DFT results

r2SCAN gives the (1 1 0) face of AuCu₃ [Pmmm] (4.3 Å thick) a surface energy of 1.28 J m-2.
HSEsol predicts that the (1 0 0) face of ZrTi₂In₅ [I4/mmm] (8.5 Å thick) (remark: doubtful: it includes the strain energy of another functional's geometry) has a surface energy of 1.47 J m-2.
MACE-MPA-0 (machine-learned potential) predicts that the (0 1 0) face of VNiSi [Pnma] (5.3 Å thick) has a surface energy of 2.47 J m-2.
MACE-MPA-0 (machine-learned potential) gives the (0 1 0) face of cadmium(II) telluride [Pbca] (13.8 Å thick) a surface energy of 0.09 J m-2.
r2SCAN+rVV10 predicts that the (0 0 1) face of PtPd₄Cu₄ [I4/mmm] (3.7 Å thick) (remark: doubtful: it includes the strain energy of another functional's geometry) has a surface energy of 2.06 J m-2.
SevenNet-l3i5 (machine-learned potential) predicts that the (100) surface of MoCo3Ni4 [I4/mmm] (8.7 Å film) has a surface energy of 2.36 J m-2.
PET-OMat-S (machine-learned potential) gives the (10-10) surface of KBiTe2 [R-3m] (7.8 Å film) a surface energy of 0.30 J m-2.
r2SCAN gives the (1 1 0) face of CoNi₂Ga₃ [P4/mmm] (8.0 Å thick) a surface energy of 1.38 J m-2.
PET-OMat-S (machine-learned potential) predicts that the (0 1 0) face of Ca₂CrNbO₆ [P2₁/c] (5.5 Å thick) (remark: not the ground state) has a surface energy of 1.08 J m-2.
CHGNet 0.3.0 (machine-learned potential) predicts that the (0 0 1) face of NaCl-type gadolinium monobismuthide (12.6 Å thick) has a surface energy of 0.25 J m-2.
PBEsol predicts that the (110) surface of half-Heusler ScNiBi [F-43m] (6.5 Å film) has a surface energy of 1.37 J m-2.
PET-OMat-S (machine-learned potential) gives the (112̄0) face of Y₃PS₂ [P3̄m1] (7.8 Å thick) a surface energy of 1.12 J m-2.
SevenNet-0 (machine-learned potential) predicts that the (1 0 1) face of Rh₂Co₃ [I4/mmm] (5.1 Å thick) has a surface energy of 2.11 J m-2.
r2SCAN gives the (112̄0) face of NbRuGe [P6̄m2] (4.2 Å thick) a surface energy of 2.12 J m-2.
r2SCAN+SOC gives the (1 1 0) face of Y₃PdCu₂ [P4/mmm] (9.7 Å thick) a surface energy of 1.13 J m-2.
LDA gives the (0 0 1) face of NbRuP [Pnma] (14.3 Å thick) (remark: doubtful: it includes the strain energy of another functional's geometry) a surface energy of 3.17 J m-2.
LDA predicts that the (0 1 0) face of TiRu₃Al₂ [Cmmm] (12.7 Å thick) (remark: doubtful: it includes the strain energy of another functional's geometry) has a surface energy of 2.54 J m-2.
PBEsol predicts that the (101̄0) face of Mg₃Sc₃Pd₂Au [P6̄2m] (6.2 Å thick) has a surface energy of 1.31 J m-2.
PET-OMat-S (machine-learned potential) gives the (1 0 0) face of NdIr₂Ge₂ [P4/nmm] (4.2 Å thick) a surface energy of 1.25 J m-2.
PBEsol gives the (1 1 0) face of Pd₃Te₂ [Cmcm] (11.1 Å thick) a surface energy of 0.83 J m-2.
r2SCAN predicts that the (11-20) surface of PtPdSi4 [R-3m] (4.1 Å film) has a surface energy of 1.06 J m-2.
LDA gives the (1 0 1) face of AuGaSe₂ [P4₂/m] (8.8 Å thick) (remark: doubtful: it includes the strain energy of another functional's geometry) a surface energy of 0.31 J m-2.
SevenNet-0 (machine-learned potential) gives the (112̄0) face of YHfN₂ [R3̄m] (8.2 Å thick) a surface energy of 1.85 J m-2.
r2SCAN predicts that the (110) surface of Sc5ZrRh4 [P4/mmm] (6.8 Å film) has a surface energy of 1.63 J m-2.
PET-OMat-S (machine-learned potential) gives the (1 0 0) face of TiTa₂Si₂ [P4/mbm] (13.2 Å thick) a surface energy of 2.61 J m-2.
PBEsol gives the (1 0 0) face of C38-type manganese aluminum germanide (3.8 Å thick) a surface energy of 1.62 J m-2.
HSEsol predicts that the (10-10) surface of Ti2GaC MAX phase [P63/mmc] (13.2 Å film) (remark: doubtful: it includes the strain energy of another functional's geometry) has a surface energy of 3.07 J m-2.
r2SCAN predicts that the (1 0 1) face of La₄YSn₃ [I4/mcm] (8.3 Å thick) has a surface energy of 0.89 J m-2.
optB88-vdW predicts that the (101̄1) face of Y₄Ir₂Pd [R3̄m] (4.1 Å thick) (remark: doubtful: it includes the strain energy of another functional's geometry) has a surface energy of 1.32 J m-2.
SevenNet-0 (machine-learned potential) gives the (100) surface of SrCaAg [I4mm] (5.7 Å film) a surface energy of 0.40 J m-2.
r2SCAN predicts that the (1 1 0) face of Y₂PdAg [P4/mmm] (5.0 Å thick) has a surface energy of 1.01 J m-2.
PET-OMat-S (machine-learned potential) predicts that the (112̄0) face of Ti₄Ru [R3̄m] (4.4 Å thick) has a surface energy of 1.83 J m-2.